Relaxed structures from a DFT study of SiH2Cl2 adsorbed on Co/Si-terminated CoSi(100) precovered with 1.9 (Cp) per nm²

They can include metastable forms and reference structures, such as a clean host or a free molecule. Learned potentials proposed many of the starting structures, and made any amorphous part.

A slab (C15Cl2Co64H17Si65), relaxed in rev-vdW-DF2 with the first 64 atoms held:
163
Lattice="12.4992 0 0 0 12.4992 0 0 0 27.5" pbc="T T F"
Co 0 2.219 6
Co 6.25 2.219 6
Co 3.125 5.344 6
Co 9.374 5.344 6
Co 0 8.469 6
Co 6.25 8.469 6
Co 3.125 11.594 6
Co 9.374 11.594 6
Si 0.983 0 6.055
Si 7.232 0 6.055
Si 4.107 3.125 6.055
Si 10.357 3.125 6.055
Si 0.983 6.25 6.055
Si 7.232 6.25 6.055
Si 4.107 9.374 6.055
Si 10.357 9.374 6.055
Si 4.687 0.58 6.874
Si 10.937 0.58 6.874
Co 2.468 1.562 6.929
Co 8.718 1.562 6.929
Si 1.562 3.704 6.874
Si 7.812 3.704 6.874
Co 5.593 4.687 6.929
Co 11.842 4.687 6.929
Si 4.687 6.829 6.874
Si 10.937 6.829 6.874
Co 2.468 7.812 6.929
Co 8.718 7.812 6.929
Si 1.562 9.954 6.874
Si 7.812 9.954 6.874
Co 5.593 10.937 6.929
Co 11.842 10.937 6.929
Co 4.687 2.468 8.21
Co 10.937 2.468 8.21
Co 1.562 5.593 8.21
Co 7.812 5.593 8.21
Co 4.687 8.718 8.21
Co 10.937 8.718 8.21
Co 1.562 11.842 8.21
Co 7.812 11.842 8.21
Si 0.58 1.562 8.264
Si 6.829 1.562 8.264
Si 3.704 4.687 8.264
Si 9.954 4.687 8.264
Si 0.58 7.812 8.264
Si 6.829 7.812 8.264
Si 3.704 10.937 8.264
Si 9.954 10.937 8.264
Co 5.344 0 9.138
Co 11.594 0 9.138
Si 3.125 0.983 9.084
Si 9.374 0.983 9.084
Co 2.219 3.125 9.138
Co 8.469 3.125 9.138
Si 0 4.107 9.084
Si 6.25 4.107 9.084
Co 5.344 6.25 9.138
Co 11.594 6.25 9.138
Si 3.125 7.232 9.084
Si 9.374 7.232 9.084
Co 2.219 9.374 9.138
Co 8.469 9.374 9.138
Si 0 10.357 9.084
Si 6.25 10.357 9.084
Co 0.017 2.221 10.417
Co 6.27 2.227 10.422
Co 3.139 5.338 10.413
Co 9.385 5.339 10.409
Co 0.012 8.47 10.422
Co 6.263 8.478 10.421
Co 3.15 11.597 10.416
Co 9.394 11.604 10.426
Si 0.986 0 10.484
Si 7.236 0.016 10.495
Si 4.111 3.11 10.491
Si 10.363 3.105 10.488
Si 0.985 6.252 10.495
Si 7.228 6.259 10.471
Si 4.109 9.364 10.496
Si 10.362 9.379 10.486
Si 10.952 0.548 11.344
Si 4.712 0.551 11.348
Co 2.48 1.52 11.318
Si 1.573 3.695 11.277
Si 7.824 3.687 11.31
Co 5.591 4.676 11.332
Co 11.847 4.695 11.333
Si 4.696 6.797 11.343
Si 10.943 6.821 11.311
Co 2.476 7.77 11.319
Co 8.723 7.798 11.287
Si 1.579 9.941 11.277
Si 7.82 9.94 11.3
Co 5.596 10.926 11.347
Co 11.861 10.925 11.326
Co 8.72 1.55 11.365
Co 4.714 2.442 12.585
Co 10.961 2.429 12.592
Co 1.6 5.605 12.606
Co 7.85 5.629 12.563
Co 4.701 8.683 12.59
Co 10.964 8.702 12.594
Co 7.858 11.842 12.582
Co 1.635 11.858 12.584
Si 9.966 4.649 12.72
Si 0.593 1.506 12.835
Si 3.721 4.677 12.83
Si 3.739 10.916 12.846
Si 9.974 10.932 12.809
Si 6.862 1.526 12.909
Si 0.584 7.753 12.868
Si 6.834 7.775 12.871
Co 2.202 3.088 13.345
Co 2.195 9.332 13.349
Si 0.096 3.989 13.428
Si 6.354 4.009 13.43
Si 9.401 7.207 13.44
Co 8.467 9.322 13.417
Si 0.115 10.267 13.426
Co 8.497 3.11 13.477
Si 6.355 10.257 13.463
Si 3.171 0.946 13.568
Si 9.414 0.919 13.649
Co 5.404 6.091 13.554
Co 11.56 6.093 13.616
Si 3.159 7.193 13.589
Co 5.404 12.361 13.565
Co 11.646 12.357 13.551
H 12.099 6.632 14.944
C 4.465 5.935 15.446
C 11.112 0.503 15.457
C 4.452 12.238 15.46
C 9.605 0.492 15.591
C 3.301 0.696 15.567
Cl 9.09 3.911 15.637
H 4.325 4.87 15.627
Si 10.861 5.377 15.567
C 3.332 6.91 15.579
C 5.64 0.486 15.679
H 11.69 1.405 15.668
C 5.673 6.649 15.673
H 4.333 11.174 15.663
C 11.577 11.671 15.653
H 6.616 0.056 15.897
H 6.641 6.189 15.879
H 2.34 0.351 15.964
H 2.373 6.571 15.99
C 10.42 10.844 15.996
H 0.096 11.428 15.961
C 9.29 11.607 15.978
C 5.263 1.836 16.054
C 3.897 1.946 16.05
C 5.323 8 16.071
C 3.961 8.139 16.076
H 9.15 1.3 16.178
H 10.467 9.775 16.206
H 8.283 11.234 16.165
H 5.971 2.629 16.297
H 3.317 2.845 16.265
H 6.048 8.775 16.32
H 3.406 9.052 16.303
H 10.244 6.288 16.577
Cl 12.207 4.239 16.749

A slab (C15Cl2Co64H17Si65), relaxed in rev-vdW-DF2 with the first 64 atoms held:
163
Lattice="12.4992 0 0 0 12.4992 0 0 0 27.5" pbc="T T F"
Co 0 2.219 6
Co 6.25 2.219 6
Co 3.125 5.344 6
Co 9.374 5.344 6
Co 0 8.469 6
Co 6.25 8.469 6
Co 3.125 11.594 6
Co 9.374 11.594 6
Si 0.983 0 6.055
Si 7.232 0 6.055
Si 4.107 3.125 6.055
Si 10.357 3.125 6.055
Si 0.983 6.25 6.055
Si 7.232 6.25 6.055
Si 4.107 9.374 6.055
Si 10.357 9.374 6.055
Si 4.687 0.58 6.874
Si 10.937 0.58 6.874
Co 2.468 1.562 6.929
Co 8.718 1.562 6.929
Si 1.562 3.704 6.874
Si 7.812 3.704 6.874
Co 5.593 4.687 6.929
Co 11.842 4.687 6.929
Si 4.687 6.829 6.874
Si 10.937 6.829 6.874
Co 2.468 7.812 6.929
Co 8.718 7.812 6.929
Si 1.562 9.954 6.874
Si 7.812 9.954 6.874
Co 5.593 10.937 6.929
Co 11.842 10.937 6.929
Co 4.687 2.468 8.21
Co 10.937 2.468 8.21
Co 1.562 5.593 8.21
Co 7.812 5.593 8.21
Co 4.687 8.718 8.21
Co 10.937 8.718 8.21
Co 1.562 11.842 8.21
Co 7.812 11.842 8.21
Si 0.58 1.562 8.264
Si 6.829 1.562 8.264
Si 3.704 4.687 8.264
Si 9.954 4.687 8.264
Si 0.58 7.812 8.264
Si 6.829 7.812 8.264
Si 3.704 10.937 8.264
Si 9.954 10.937 8.264
Co 5.344 0 9.138
Co 11.594 0 9.138
Si 3.125 0.983 9.084
Si 9.374 0.983 9.084
Co 2.219 3.125 9.138
Co 8.469 3.125 9.138
Si 0 4.107 9.084
Si 6.25 4.107 9.084
Co 5.344 6.25 9.138
Co 11.594 6.25 9.138
Si 3.125 7.232 9.084
Si 9.374 7.232 9.084
Co 2.219 9.374 9.138
Co 8.469 9.374 9.138
Si 0 10.357 9.084
Si 6.25 10.357 9.084
Co 0.027 2.226 10.418
Co 6.268 2.229 10.423
Co 3.148 5.35 10.423
Co 9.381 5.351 10.412
Co 0.013 8.466 10.416
Co 6.269 8.473 10.42
Co 3.135 11.586 10.418
Co 9.387 11.59 10.424
Si 4.119 3.13 10.493
Si 10.367 3.122 10.475
Si 7.23 6.247 10.491
Si 0.993 6.253 10.486
Si 4.109 9.381 10.479
Si 10.356 9.377 10.488
Si 0.98 12.483 10.491
Si 7.23 12.494 10.499
Si 4.69 0.574 11.282
Si 10.945 0.565 11.284
Co 2.479 1.53 11.3
Co 8.723 1.552 11.329
Si 1.591 3.69 11.296
Si 7.816 3.679 11.331
Co 11.857 4.693 11.337
Si 4.718 6.815 11.309
Si 10.951 6.815 11.297
Co 2.471 7.812 11.326
Co 8.718 7.813 11.336
Si 1.569 9.922 11.339
Si 7.819 9.931 11.343
Co 5.593 10.907 11.323
Co 11.843 10.89 11.333
Co 5.614 4.668 11.37
Co 4.741 2.479 12.591
Co 11.012 2.485 12.571
Co 1.613 5.597 12.603
Co 7.825 5.584 12.597
Co 4.728 8.735 12.578
Co 10.973 8.68 12.589
Co 1.569 11.807 12.587
Co 7.82 11.817 12.592
Si 9.957 4.654 12.71
Si 3.745 4.663 12.82
Si 0.578 7.767 12.83
Si 6.822 7.795 12.823
Si 0.626 1.519 12.864
Si 6.883 1.553 12.902
Si 3.7 10.887 12.866
Si 9.952 10.877 12.859
Co 5.314 12.477 13.35
Si 3.207 0.91 13.433
Si 9.464 0.903 13.437
Co 2.237 3.06 13.407
Si 0.132 4.004 13.446
Si 9.425 7.133 13.434
Si 3.231 7.154 13.415
Co 11.56 12.466 13.357
Co 8.563 3.05 13.485
Co 5.333 6.19 13.539
Si 6.35 3.989 13.638
Co 11.578 6.084 13.609
Co 2.249 9.204 13.558
Co 8.505 9.218 13.567
Si 0.023 10.311 13.577
Si 6.271 10.335 13.577
H 12.044 6.67 14.945
C 1.295 9.072 15.436
C 5.982 5.578 15.485
C 7.532 9.114 15.454
Cl 9.315 3.672 15.63
C 5.894 4.082 15.574
Si 10.876 5.363 15.561
H 1.104 8.015 15.632
C 0.203 10.099 15.565
C 6.455 10.152 15.571
C 4.685 6.109 15.696
H 6.922 6.099 15.661
H 7.331 8.063 15.655
C 2.529 9.738 15.665
C 8.777 9.757 15.674
C 4.496 3.822 15.945
H 3.465 9.232 15.895
H 9.702 9.233 15.909
C 3.795 4.994 16.009
H 4.492 7.142 15.988
H 11.75 9.803 16.018
H 5.497 9.88 16.028
C 8.507 11.136 16.043
C 0.887 11.309 16.049
C 7.158 11.358 16.034
H 4.084 2.825 16.096
H 6.679 3.555 16.131
C 2.238 11.106 16.058
H 2.729 5.089 16.219
H 6.667 12.314 16.224
H 2.994 11.852 16.303
H 9.273 11.877 16.275
H 0.381 12.254 16.253
H 10.078 6.259 16.457
Cl 12.257 4.485 16.89

A slab (C15Cl2Co64H17Si65), relaxed in rev-vdW-DF2 with the first 64 atoms held:
163
Lattice="12.4992 0 0 0 12.4992 0 0 0 27.5" pbc="T T F"
Co 0 2.219 6
Co 6.25 2.219 6
Co 3.125 5.344 6
Co 9.374 5.344 6
Co 0 8.469 6
Co 6.25 8.469 6
Co 3.125 11.594 6
Co 9.374 11.594 6
Si 0.983 0 6.055
Si 7.232 0 6.055
Si 4.107 3.125 6.055
Si 10.357 3.125 6.055
Si 0.983 6.25 6.055
Si 7.232 6.25 6.055
Si 4.107 9.374 6.055
Si 10.357 9.374 6.055
Si 4.687 0.58 6.874
Si 10.937 0.58 6.874
Co 2.468 1.562 6.929
Co 8.718 1.562 6.929
Si 1.562 3.704 6.874
Si 7.812 3.704 6.874
Co 5.593 4.687 6.929
Co 11.842 4.687 6.929
Si 4.687 6.829 6.874
Si 10.937 6.829 6.874
Co 2.468 7.812 6.929
Co 8.718 7.812 6.929
Si 1.562 9.954 6.874
Si 7.812 9.954 6.874
Co 5.593 10.937 6.929
Co 11.842 10.937 6.929
Co 4.687 2.468 8.21
Co 10.937 2.468 8.21
Co 1.562 5.593 8.21
Co 7.812 5.593 8.21
Co 4.687 8.718 8.21
Co 10.937 8.718 8.21
Co 1.562 11.842 8.21
Co 7.812 11.842 8.21
Si 0.58 1.562 8.264
Si 6.829 1.562 8.264
Si 3.704 4.687 8.264
Si 9.954 4.687 8.264
Si 0.58 7.812 8.264
Si 6.829 7.812 8.264
Si 3.704 10.937 8.264
Si 9.954 10.937 8.264
Co 5.344 0 9.138
Co 11.594 0 9.138
Si 3.125 0.983 9.084
Si 9.374 0.983 9.084
Co 2.219 3.125 9.138
Co 8.469 3.125 9.138
Si 0 4.107 9.084
Si 6.25 4.107 9.084
Co 5.344 6.25 9.138
Co 11.594 6.25 9.138
Si 3.125 7.232 9.084
Si 9.374 7.232 9.084
Co 2.219 9.374 9.138
Co 8.469 9.374 9.138
Si 0 10.357 9.084
Si 6.25 10.357 9.084
Co 0.023 2.224 10.418
Co 6.266 2.221 10.42
Co 3.143 5.355 10.422
Co 9.391 5.354 10.411
Co 0.021 8.468 10.418
Co 6.261 8.473 10.419
Co 3.138 11.583 10.417
Co 9.383 11.592 10.424
Si 4.114 3.121 10.486
Si 10.37 3.119 10.476
Si 0.995 6.261 10.492
Si 7.233 6.264 10.467
Si 4.101 9.362 10.507
Si 10.358 9.38 10.485
Si 0.981 12.484 10.487
Si 7.227 12.493 10.503
Si 4.688 0.571 11.288
Si 10.939 0.571 11.286
Co 2.48 1.532 11.3
Co 8.719 1.56 11.334
Si 1.584 3.687 11.296
Si 7.831 3.688 11.302
Co 5.613 4.673 11.316
Co 11.853 4.695 11.34
Si 4.7 6.803 11.34
Si 10.96 6.817 11.3
Co 8.719 7.82 11.326
Si 1.576 9.919 11.339
Si 7.812 9.931 11.342
Co 5.589 10.895 11.333
Co 11.838 10.897 11.33
Co 2.478 7.794 11.373
Co 4.747 2.498 12.6
Co 11.001 2.49 12.584
Co 1.597 5.584 12.592
Co 7.862 5.614 12.555
Co 4.708 8.681 12.613
Co 10.979 8.682 12.584
Co 1.57 11.822 12.576
Co 7.812 11.816 12.597
Si 9.965 4.646 12.716
Si 3.724 4.692 12.789
Si 0.585 7.759 12.845
Si 6.824 7.789 12.828
Si 9.947 10.886 12.849
Si 0.623 1.526 12.863
Si 6.882 1.533 12.9
Si 3.704 10.88 12.867
Si 3.207 0.923 13.437
Si 9.452 0.918 13.448
Co 2.238 3.066 13.411
Si 6.374 4.03 13.425
Si 9.433 7.149 13.423
Co 5.307 12.471 13.356
Co 11.553 12.475 13.357
Co 8.508 3.076 13.509
Si 0.127 4.004 13.456
Co 5.414 6.101 13.534
Co 2.227 9.251 13.531
Co 11.569 6.083 13.632
Co 8.512 9.224 13.555
Si 0.027 10.316 13.552
Si 6.263 10.309 13.589
Si 3.199 7.121 13.68
H 12.04 6.648 14.978
C 1.272 9.167 15.427
C 4.901 6.591 15.463
C 7.587 9.105 15.456
Cl 9.159 3.777 15.645
C 5.361 5.246 15.606
Si 10.78 5.411 15.575
C 3.397 6.587 15.607
H 1.091 8.112 15.635
C 2.493 9.866 15.635
C 6.488 10.121 15.585
C 0.161 10.17 15.55
H 5.485 7.464 15.749
H 7.434 8.047 15.664
C 8.818 9.781 15.657
C 4.194 4.418 15.92
H 6.374 4.996 15.934
C 3.069 5.191 15.933
H 9.756 9.274 15.878
H 3.449 9.396 15.86
H 11.711 9.859 15.996
C 2.172 11.23 16.013
C 8.523 11.152 16.035
C 7.169 11.342 16.042
C 0.815 11.401 16.013
H 4.233 3.344 16.097
H 2.056 4.839 16.123
H 5.543 9.832 16.059
H 2.911 11.996 16.248
H 0.287 12.334 16.217
H 6.658 12.286 16.24
H 2.956 7.346 16.265
H 9.273 11.91 16.261
H 9.992 6.36 16.424
Cl 12.055 4.493 16.981

A slab (C15Cl2Co64H17Si65), relaxed in rev-vdW-DF2 with the first 64 atoms held:
163
Lattice="12.4992 0 0 0 12.4992 0 0 0 27.5" pbc="T T F"
Co 0 2.219 6
Co 6.25 2.219 6
Co 3.125 5.344 6
Co 9.374 5.344 6
Co 0 8.469 6
Co 6.25 8.469 6
Co 3.125 11.594 6
Co 9.374 11.594 6
Si 0.983 0 6.055
Si 7.232 0 6.055
Si 4.107 3.125 6.055
Si 10.357 3.125 6.055
Si 0.983 6.25 6.055
Si 7.232 6.25 6.055
Si 4.107 9.374 6.055
Si 10.357 9.374 6.055
Si 4.687 0.58 6.874
Si 10.937 0.58 6.874
Co 2.468 1.562 6.929
Co 8.718 1.562 6.929
Si 1.562 3.704 6.874
Si 7.812 3.704 6.874
Co 5.593 4.687 6.929
Co 11.842 4.687 6.929
Si 4.687 6.829 6.874
Si 10.937 6.829 6.874
Co 2.468 7.812 6.929
Co 8.718 7.812 6.929
Si 1.562 9.954 6.874
Si 7.812 9.954 6.874
Co 5.593 10.937 6.929
Co 11.842 10.937 6.929
Co 4.687 2.468 8.21
Co 10.937 2.468 8.21
Co 1.562 5.593 8.21
Co 7.812 5.593 8.21
Co 4.687 8.718 8.21
Co 10.937 8.718 8.21
Co 1.562 11.842 8.21
Co 7.812 11.842 8.21
Si 0.58 1.562 8.264
Si 6.829 1.562 8.264
Si 3.704 4.687 8.264
Si 9.954 4.687 8.264
Si 0.58 7.812 8.264
Si 6.829 7.812 8.264
Si 3.704 10.937 8.264
Si 9.954 10.937 8.264
Co 5.344 0 9.138
Co 11.594 0 9.138
Si 3.125 0.983 9.084
Si 9.374 0.983 9.084
Co 2.219 3.125 9.138
Co 8.469 3.125 9.138
Si 0 4.107 9.084
Si 6.25 4.107 9.084
Co 5.344 6.25 9.138
Co 11.594 6.25 9.138
Si 3.125 7.232 9.084
Si 9.374 7.232 9.084
Co 2.219 9.374 9.138
Co 8.469 9.374 9.138
Si 0 10.357 9.084
Si 6.25 10.357 9.084
Co 0.022 2.222 10.424
Co 6.266 2.22 10.416
Co 3.152 5.345 10.415
Co 9.388 5.352 10.419
Co 0.01 8.465 10.41
Co 6.267 8.463 10.415
Co 3.139 11.6 10.423
Co 9.389 11.605 10.423
Si 0.993 0.01 10.493
Si 4.108 3.114 10.506
Si 10.358 3.134 10.491
Si 0.997 6.246 10.466
Si 7.233 6.234 10.495
Si 4.112 9.378 10.492
Si 10.352 9.382 10.472
Si 7.229 12.493 10.495
Si 4.689 0.568 11.291
Si 10.95 0.568 11.299
Co 8.723 1.549 11.347
Si 1.587 3.688 11.313
Si 7.828 3.671 11.347
Co 5.606 4.64 11.329
Co 11.838 4.693 11.314
Si 4.705 6.818 11.28
Si 10.944 6.813 11.31
Co 2.477 7.824 11.332
Co 8.721 7.796 11.341
Si 1.571 9.942 11.307
Si 7.826 9.918 11.342
Co 5.602 10.893 11.318
Co 11.845 10.919 11.287
Co 2.486 1.544 11.382
Co 4.724 2.467 12.618
Co 10.992 2.479 12.593
Co 1.614 5.608 12.561
Co 7.839 5.56 12.587
Co 4.733 8.733 12.603
Co 10.974 8.737 12.568
Co 1.585 11.803 12.583
Co 7.832 11.806 12.579
Si 0.587 7.777 12.72
Si 0.612 1.528 12.819
Si 3.716 4.639 12.84
Si 6.852 7.797 12.833
Si 6.85 1.556 12.852
Si 9.984 4.651 12.895
Si 3.702 10.899 12.866
Si 9.962 10.893 12.868
Co 5.349 12.447 13.331
Si 0.072 4.074 13.418
Co 5.333 6.21 13.352
Si 3.239 7.131 13.43
Si 9.482 7.123 13.448
Si 0.024 10.32 13.437
Co 11.591 12.441 13.415
Si 9.486 0.875 13.457
Co 2.167 3.078 13.546
Co 11.639 6.195 13.507
Si 3.227 0.871 13.625
Co 8.542 2.978 13.55
Si 6.302 4.062 13.599
Co 2.184 9.215 13.624
Co 8.534 9.214 13.558
Si 6.292 10.314 13.578
H 2.699 9.769 14.958
C 7.589 9.078 15.449
C 2.816 2.522 15.495
C 7.652 2.863 15.461
C 2.844 1.021 15.583
H 3.696 3.14 15.647
C 6.527 3.849 15.6
Cl 12.31 6.906 15.649
H 7.449 8.014 15.639
Si 1.503 8.474 15.573
C 6.454 10.053 15.572
H 7.51 1.803 15.67
C 1.489 2.951 15.727
C 8.865 3.578 15.65
C 8.796 9.794 15.673
H 9.834 3.12 15.848
H 9.762 9.337 15.886
C 1.478 0.656 15.986
C 0.69 1.771 16.038
H 1.219 3.971 16.004
C 8.53 4.938 16.041
H 5.495 9.714 15.982
H 3.678 0.546 16.119
H 5.596 3.524 16.074
C 7.171 5.083 16.067
C 8.444 11.149 16.059
C 7.081 11.287 16.06
H 1.146 12.129 16.141
H 12.121 1.786 16.255
H 9.266 5.708 16.276
H 6.619 5.995 16.301
H 9.167 11.926 16.304
H 6.527 12.202 16.279
H 0.821 9.366 16.56
Cl 2.884 7.42 16.783

A slab (C15Cl2Co64H17Si65), relaxed in rev-vdW-DF2 with the first 64 atoms held:
163
Lattice="12.4992 0 0 0 12.4992 0 0 0 27.5" pbc="T T F"
Co 0 2.219 6
Co 6.25 2.219 6
Co 3.125 5.344 6
Co 9.374 5.344 6
Co 0 8.469 6
Co 6.25 8.469 6
Co 3.125 11.594 6
Co 9.374 11.594 6
Si 0.983 0 6.055
Si 7.232 0 6.055
Si 4.107 3.125 6.055
Si 10.357 3.125 6.055
Si 0.983 6.25 6.055
Si 7.232 6.25 6.055
Si 4.107 9.374 6.055
Si 10.357 9.374 6.055
Si 4.687 0.58 6.874
Si 10.937 0.58 6.874
Co 2.468 1.562 6.929
Co 8.718 1.562 6.929
Si 1.562 3.704 6.874
Si 7.812 3.704 6.874
Co 5.593 4.687 6.929
Co 11.842 4.687 6.929
Si 4.687 6.829 6.874
Si 10.937 6.829 6.874
Co 2.468 7.812 6.929
Co 8.718 7.812 6.929
Si 1.562 9.954 6.874
Si 7.812 9.954 6.874
Co 5.593 10.937 6.929
Co 11.842 10.937 6.929
Co 4.687 2.468 8.21
Co 10.937 2.468 8.21
Co 1.562 5.593 8.21
Co 7.812 5.593 8.21
Co 4.687 8.718 8.21
Co 10.937 8.718 8.21
Co 1.562 11.842 8.21
Co 7.812 11.842 8.21
Si 0.58 1.562 8.264
Si 6.829 1.562 8.264
Si 3.704 4.687 8.264
Si 9.954 4.687 8.264
Si 0.58 7.812 8.264
Si 6.829 7.812 8.264
Si 3.704 10.937 8.264
Si 9.954 10.937 8.264
Co 5.344 0 9.138
Co 11.594 0 9.138
Si 3.125 0.983 9.084
Si 9.374 0.983 9.084
Co 2.219 3.125 9.138
Co 8.469 3.125 9.138
Si 0 4.107 9.084
Si 6.25 4.107 9.084
Co 5.344 6.25 9.138
Co 11.594 6.25 9.138
Si 3.125 7.232 9.084
Si 9.374 7.232 9.084
Co 2.219 9.374 9.138
Co 8.469 9.374 9.138
Si 0 10.357 9.084
Si 6.25 10.357 9.084
Co 0.013 2.215 10.422
Co 6.261 2.222 10.418
Co 3.137 5.354 10.425
Co 9.391 5.352 10.421
Co 0.02 8.471 10.419
Co 6.275 8.475 10.42
Co 3.135 11.588 10.419
Co 9.386 11.597 10.421
Si 4.107 3.126 10.494
Si 10.355 3.13 10.487
Si 7.238 6.244 10.492
Si 0.987 6.252 10.494
Si 4.112 9.384 10.488
Si 10.359 9.376 10.491
Si 0.981 12.486 10.493
Si 7.23 12.489 10.492
Si 4.681 0.579 11.281
Si 10.943 0.572 11.283
Co 2.479 1.538 11.302
Co 8.718 1.551 11.333
Si 1.568 3.695 11.304
Si 7.829 3.676 11.343
Co 5.604 4.651 11.318
Co 11.86 4.653 11.301
Si 4.707 6.829 11.279
Si 10.953 6.81 11.296
Co 2.486 7.811 11.337
Co 8.736 7.803 11.345
Si 1.577 9.928 11.345
Co 5.599 10.91 11.321
Co 11.847 10.897 11.321
Si 7.83 9.927 11.351
Co 4.737 2.501 12.61
Co 10.986 2.494 12.593
Co 1.61 5.61 12.608
Co 7.834 5.568 12.584
Co 11.001 8.722 12.596
Co 4.759 8.753 12.592
Co 1.576 11.822 12.589
Co 7.823 11.82 12.589
Si 6.851 1.553 12.821
Si 0.608 7.8 12.826
Si 6.871 7.811 12.833
Si 0.615 1.54 12.856
Si 9.968 4.642 12.869
Si 3.739 4.672 12.851
Si 3.708 10.903 12.857
Si 9.959 10.888 12.858
Co 5.356 6.225 13.344
Co 5.309 12.489 13.35
Co 11.575 12.47 13.347
Si 3.203 0.93 13.445
Si 9.476 0.881 13.439
Co 2.214 3.071 13.408
Co 11.601 6.178 13.389
Si 3.268 7.157 13.438
Co 8.523 2.978 13.549
Si 0.096 4.064 13.462
Si 9.495 7.12 13.459
Si 6.302 4.075 13.582
Co 2.277 9.218 13.558
Co 8.537 9.215 13.565
Si 0.038 10.335 13.584
Si 6.285 10.355 13.585
C 7.591 2.831 15.449
C 1.296 9.051 15.434
C 7.556 9.058 15.438
H 7.456 1.765 15.629
C 6.454 3.802 15.577
H 1.091 7.993 15.598
H 7.366 8 15.614
C 0.222 10.091 15.574
C 6.468 10.084 15.572
C 8.794 3.553 15.671
C 2.543 9.691 15.665
C 8.793 9.716 15.672
H 9.766 3.102 15.871
H 3.473 9.168 15.883
H 9.726 9.201 15.9
H 5.488 3.467 15.972
H 5.508 9.788 16.005
H 11.76 9.808 16.016
C 8.437 4.904 16.065
C 7.074 5.036 16.07
C 2.274 11.061 16.069
C 8.505 11.081 16.08
C 0.926 11.285 16.067
C 7.152 11.283 16.076
H 9.158 5.686 16.303
H 6.512 5.944 16.292
H 3.043 11.798 16.303
H 9.263 11.825 16.329
H 0.437 12.24 16.267
H 6.64 12.22 16.299
Cl 2.636 5.595 16.636
Cl 4.892 7.672 18.032
Si 3.07 6.743 18.29
H 2.03 7.789 18.425
H 3.171 5.853 19.47
